Within r2SCAN, the (001) surface of NiSb2 [Pa-3] (9.3 Å film) is found to have an average nearest-neighbour interatomic distance of 2.529 Å, a film thickness measured between the outermost atomic centers of 7.774 Å and a shortest interatomic distance of 2.491 Å. FrNa<sub>2</sub>SbS<sub>4</sub> [I-42m] was studied in PBEsol, where its CBM effective mass equals 0.43 m₀. Gallium replacing copper (Ga<sub>Cu</sub>) (site 2 of 3) in η2-AlCu [C2/m] (20% Ga) was studied in r2SCAN, where its near-Fermi-level density of states (DOS, window half-width ≈ 0.4 eV) equals 0.262 states/eV per atom. Within HSE06, neutral antisite tin on the lead sublattice (Sn<sub>Pb</sub>) in PbSn<sub>2</sub>S<sub>3</sub> [P-1] (36-atom cell) is found to have a calculated largest spacing between adjacent energy levels near the Fermi level of 1.429 eV and a calculated HOMO-LUMO gap of 1.429 eV. V<sub>6</sub>Cr<sub>2</sub>Mo<sub>3</sub>In [Immm] was studied in LDA, where its calculated E<sub>g</sub> equals 0.00 eV. A neutral vacancy on the chromium sublattice (V<sub>Cr</sub>) in CrRu<sub>5</sub>Si<sub>4</sub> [P4/mmm] (40-atom cell) was studied in PBEsol+DMFT (remark: not the ground state), where its maximum PM-phase persistent d-shell moment equals 1.931 Bohr magnetons and its largest equal-time local magnetic moment of any d shell equals 2.701 Bohr magnetons. Within GAM, a neutral vacancy on the iron sublattice (V<sub>Fe</sub>) (site 1 of 3) in Fe<sub>14</sub>CoPt [Pm-3m] (32-atom cell) is found to have a near-Fermi-level density of states (DOS, window half-width ≈ 0.4 eV) of 0.718 states/eV per atom, a spin polarization near the Fermi level of -63.74 %, a net spin magnetisation per cell of 78.98 Bohr magnetons and a highest spin moment of any atom of 2.898 Bohr magnetons. Within PET-OMat-S (machine-learned potential), AgCuAu<sub>2</sub>Sn<sub>2</sub> [Immm] is found to have a G<sub>VRH</sub> of 23.11 GPa, a VRH Young's modulus of 63.40 GPa, a ν<sub>VRH</sub> of 0.372, a polycrystalline P-wave velocity of 3.182 km s⁻¹, a polycrystalline shear wave velocity of 1.436 km s⁻¹ and a θ<sub>D</sub> from the mean sound velocity of 178.1 K. Within r2SCAN+D3(BJ), a SrAs<sub>2</sub>O<sub>6</sub>(10-11) slab [P6<sub>3</sub>/mcm] (5.9 Å film) is found to have a valence band maximum below the vacuum level of 7.39 eV. HfZrTi<sub>2</sub>Si<sub>8</sub> [Pm] was studied in r2SCAN, where its cell parameter a equals 7.214 Å, its b lattice parameter equals 3.607 Å and its unit cell dimension c equals 7.328 Å. Within PBEsol, La<sub>6</sub>Pd<sub>6</sub>Ag<sub>6</sub>Al<sub>11</sub>Ga [Cmm2] is found to have a near-Fermi-level density of states (DOS, window half-width ≈ 0.4 eV) of 0.663 states/eV per atom. The (10-10) surface of Y2MnGa3 [P63/mmc] (4.8 Å film) was studied in HSE06, where its spin polarization near the Fermi level equals 24.04 % and its highest spin moment of any atom equals 4.197 Bohr magnetons. A two-dimensional crystal of HfVS<sub>2</sub>Te<sub>2</sub> was studied in rVV10, where its net spin moment equals 0.22 μB/atom. A neutral Pd-on-Pt antisite in Fe4PtPd3 [Pmma] (32-atom cell) was studied in PBEsol, where its average outward movement of the atoms coordinating the defect site equals 0.002 Å and its largest host-atom relaxation distance equals 0.013 Å. Neutral antisite indium on the hafnium sublattice (In<sub>Hf</sub>) in MgIn<sub>2</sub>HfO<sub>6</sub> [R3] (40-atom cell) was studied in HLE16, where its net spin magnetisation per cell equals 1.003 Bohr magnetons and its highest spin moment of any atom equals 0.147 Bohr magnetons. Within rVV10, PdNb2Te6 [C2/m] is found to have a volume of 28.2 Å3/atom.